transition-state theory on ωB97M-V//PBE0-D3(BJ) predicts that the gas-phase reaction TiCl3(OiPr) → TiCl3(OH) + propene (remark: not checked against measurements) has a log10 of the high-pressure-limit rate constant in s⁻¹ at 200 °C of -7.7, a log10 of the high-pressure-limit rate constant in s⁻¹ at 300 °C of -3.9 and a log10 of the high-pressure-limit rate constant in s⁻¹ at 400 °C of -1.2.

transition-state theory on PBE0-D3(BJ) predicts that the gas-phase reaction AlMe2(NiPr2) → AlMe2(NHiPr) + propene (remark: not checked against measurements) has a log10 of the high-pressure-limit rate constant in s⁻¹ at 200 °C of -16.6, a log10 of the high-pressure-limit rate constant in s⁻¹ at 300 °C of -11.4 and a log10 of the high-pressure-limit rate constant in s⁻¹ at 400 °C of -7.7.

transition-state theory on ωB97M-V//PBE0-D3(BJ) predicts that the gas-phase reaction SiH3(NSi2H6) → SiH2 + disilazane (NSi2H6: disilylamido) (remark: not checked against measurements) has a log10 of the high-pressure-limit rate constant in s⁻¹ at 200 °C of -19.5, a log10 of the high-pressure-limit rate constant in s⁻¹ at 300 °C of -13.7 and a log10 of the high-pressure-limit rate constant in s⁻¹ at 400 °C of -9.6.

transition-state theory on ωB97M-V//PBE0-D3(BJ) gives the gas-phase reaction GeH3(NCO) → GeH2 + HNCO (remark: not checked against measurements) a log10 of the high-pressure-limit rate constant in s⁻¹ at 200 °C of -14.3, a log10 of the high-pressure-limit rate constant in s⁻¹ at 300 °C of -9.4 and a log10 of the high-pressure-limit rate constant in s⁻¹ at 400 °C of -6.0.

transition-state theory on ωB97M(2)//PBE0-D3(BJ) predicts that the gas-phase reaction TaF4(OiPr) → TaF4(OH) + propene (remark: not checked against measurements) has a log10 of the high-pressure-limit rate constant in s⁻¹ at 200 °C of -6.7, a log10 of the high-pressure-limit rate constant in s⁻¹ at 300 °C of -3.2 and a log10 of the high-pressure-limit rate constant in s⁻¹ at 400 °C of -0.8.

transition-state theory on ωB97M-V//PBE0-D3(BJ) predicts that the gas-phase reaction SiEt4 → SiHEt3 + C2H4 (remark: not checked against measurements) has a log10 of the high-pressure-limit rate constant in s⁻¹ at 200 °C of -26.5, a log10 of the high-pressure-limit rate constant in s⁻¹ at 300 °C of -19.4 and a log10 of the high-pressure-limit rate constant in s⁻¹ at 400 °C of -14.4.

transition-state theory on ωB97M-V//PBE0-D3(BJ) predicts that the gas-phase reaction ZnH(OiPr) → ZnH(OH) + propene (remark: not checked against measurements) has a log10 of the high-pressure-limit rate constant in s⁻¹ at 200 °C of -14.4, a log10 of the high-pressure-limit rate constant in s⁻¹ at 300 °C of -9.4 and a log10 of the high-pressure-limit rate constant in s⁻¹ at 400 °C of -5.9.

transition-state theory on PBE0-D3(BJ) predicts that the gas-phase reaction SiH(NMe2)3 → Si(NMe2)2 + HNMe2 (remark: not checked against measurements) has a log10 of the high-pressure-limit rate constant in s⁻¹ at 200 °C of -17.9, a log10 of the high-pressure-limit rate constant in s⁻¹ at 300 °C of -12.4 and a log10 of the high-pressure-limit rate constant in s⁻¹ at 400 °C of -8.5.

transition-state theory on r2SCAN-D4//PBE0-D3(BJ) gives the gas-phase reaction In(NEtMe)3 → InH(NEtMe)2 + MeN=CHMe (remark: not checked against measurements) a log10 of the high-pressure-limit rate constant in s⁻¹ at 200 °C of -0.7, a log10 of the high-pressure-limit rate constant in s⁻¹ at 300 °C of 1.7 and a log10 of the high-pressure-limit rate constant in s⁻¹ at 400 °C of 3.4.

transition-state theory on PBE0-D3(BJ) predicts that the gas-phase reaction V(NiPr2)4 → V(NHiPr)(NiPr2)3 + propene (remark: not checked against measurements) has a log10 of the high-pressure-limit rate constant in s⁻¹ at 200 °C of -18.8, a log10 of the high-pressure-limit rate constant in s⁻¹ at 300 °C of -13.2 and a log10 of the high-pressure-limit rate constant in s⁻¹ at 400 °C of -9.3.

transition-state theory on CCSD(T)//PBE0-D3(BJ) gives the gas-phase reaction SnMe3(OEt) → SnHMe3 + MeCHO (remark: not checked against measurements) a log10 of the high-pressure-limit rate constant in s⁻¹ at 200 °C of -10.3, a log10 of the high-pressure-limit rate constant in s⁻¹ at 300 °C of -6.1 and a log10 of the high-pressure-limit rate constant in s⁻¹ at 400 °C of -3.2.

transition-state theory on CCSD(T)//PBE0-D3(BJ) gives the gas-phase reaction VO(NMe2)3 → V(O)H(NMe2)2 + MeN=CH2 (remark: not checked against measurements) a log10 of the high-pressure-limit rate constant in s⁻¹ at 200 °C of -10.1, a log10 of the high-pressure-limit rate constant in s⁻¹ at 300 °C of -6.0 and a log10 of the high-pressure-limit rate constant in s⁻¹ at 400 °C of -3.1.

transition-state theory on r2SCAN-D4//PBE0-D3(BJ) gives the gas-phase reaction Cu(NMe2) → CuH + MeN=CH2 (remark: not checked against measurements) a log10 of the high-pressure-limit rate constant in s⁻¹ at 200 °C of -2.2, a log10 of the high-pressure-limit rate constant in s⁻¹ at 300 °C of 0.5 and a log10 of the high-pressure-limit rate constant in s⁻¹ at 400 °C of 2.5.

transition-state theory on CCSD(T)//PBE0-D3(BJ) gives the gas-phase reaction GaH2(iPr) → GaH + C3H8 (remark: not checked against measurements) a log10 of the high-pressure-limit rate constant in s⁻¹ at 200 °C of -10.9, a log10 of the high-pressure-limit rate constant in s⁻¹ at 300 °C of -6.7 and a log10 of the high-pressure-limit rate constant in s⁻¹ at 400 °C of -3.7.

transition-state theory on ωB97M-V//PBE0-D3(BJ) gives the gas-phase reaction AlCl2(NMe2) → AlHCl2 + MeN=CH2 (remark: not checked against measurements; the saddle lies below the separated products) a log10 of the high-pressure-limit rate constant in s⁻¹ at 200 °C of -5.0, a log10 of the high-pressure-limit rate constant in s⁻¹ at 300 °C of -1.8 and a log10 of the high-pressure-limit rate constant in s⁻¹ at 400 °C of 0.5.

transition-state theory on PBE0-D3(BJ) predicts that the gas-phase reaction In(NMe2)3 → InH(NMe2)2 + MeN=CH2 (remark: not checked against measurements) has a log10 of the high-pressure-limit rate constant in s⁻¹ at 200 °C of -4.4, a log10 of the high-pressure-limit rate constant in s⁻¹ at 300 °C of -1.3 and a log10 of the high-pressure-limit rate constant in s⁻¹ at 400 °C of 0.9.

transition-state theory on ωB97M(2)//PBE0-D3(BJ) predicts that the gas-phase reaction Sn(NEt2)4 → SnH(NEt2)3 + EtN=CHMe (remark: not checked against measurements) has a log10 of the high-pressure-limit rate constant in s⁻¹ at 200 °C of -10.5, a log10 of the high-pressure-limit rate constant in s⁻¹ at 300 °C of -6.4 and a log10 of the high-pressure-limit rate constant in s⁻¹ at 400 °C of -3.4.

transition-state theory on ωB97M-V//PBE0-D3(BJ) predicts that the gas-phase reaction Bi(OiPr)3 → Bi(OH)(OiPr)2 + propene (remark: not checked against measurements) has a log10 of the high-pressure-limit rate constant in s⁻¹ at 200 °C of -13.5, a log10 of the high-pressure-limit rate constant in s⁻¹ at 300 °C of -8.6 and a log10 of the high-pressure-limit rate constant in s⁻¹ at 400 °C of -5.2.

transition-state theory on PBE0-D3(BJ) predicts that the gas-phase reaction GeCl3(OiPr) → GeHCl3 + Me2CO (remark: not checked against measurements) has a log10 of the high-pressure-limit rate constant in s⁻¹ at 200 °C of -13.6, a log10 of the high-pressure-limit rate constant in s⁻¹ at 300 °C of -8.9 and a log10 of the high-pressure-limit rate constant in s⁻¹ at 400 °C of -5.6.

transition-state theory on ωB97M-V//PBE0-D3(BJ) predicts that the gas-phase reaction BiH2(NEtMe) → BiH2(NHMe) + C2H4 (remark: not checked against measurements) has a log10 of the high-pressure-limit rate constant in s⁻¹ at 200 °C of -15.0, a log10 of the high-pressure-limit rate constant in s⁻¹ at 300 °C of -10.1 and a log10 of the high-pressure-limit rate constant in s⁻¹ at 400 °C of -6.6.

transition-state theory on CCSD(T)//PBE0-D3(BJ) predicts that the gas-phase reaction PH2(NMe2) → PH + HNMe2 (remark: not checked against measurements; the products need a change of spin) has a log10 of the high-pressure-limit rate constant in s⁻¹ at 200 °C of -10.7, a log10 of the high-pressure-limit rate constant in s⁻¹ at 300 °C of -6.5 and a log10 of the high-pressure-limit rate constant in s⁻¹ at 400 °C of -3.6.

transition-state theory on PBE0-D3(BJ) predicts that the gas-phase reaction PH2(OMe) → PH3 + HCHO (remark: not checked against measurements) has a log10 of the high-pressure-limit rate constant in s⁻¹ at 200 °C of -20.1, a log10 of the high-pressure-limit rate constant in s⁻¹ at 300 °C of -14.3 and a log10 of the high-pressure-limit rate constant in s⁻¹ at 400 °C of -10.2.

transition-state theory on ωB97M-V//PBE0-D3(BJ) gives the gas-phase reaction SiH3(iPr) → SiH4 + propene (remark: not checked against measurements) a log10 of the high-pressure-limit rate constant in s⁻¹ at 200 °C of -23.7, a log10 of the high-pressure-limit rate constant in s⁻¹ at 300 °C of -17.3 and a log10 of the high-pressure-limit rate constant in s⁻¹ at 400 °C of -12.8.

transition-state theory on r2SCAN-D4//PBE0-D3(BJ) gives the gas-phase reaction SiH3(OPh) → SiH2 + phenol (remark: not checked against measurements; the saddle lies below the separated products) a log10 of the high-pressure-limit rate constant in s⁻¹ at 200 °C of -20.8, a log10 of the high-pressure-limit rate constant in s⁻¹ at 300 °C of -14.8 and a log10 of the high-pressure-limit rate constant in s⁻¹ at 400 °C of -10.5.